{"formula": "InGa5Se5S", "sg": "Cm", "case": "sheet, 1 layer", "xc": "HISS", "remark": "doubtful", "CBM depth below vacuum [eV]": 3.40}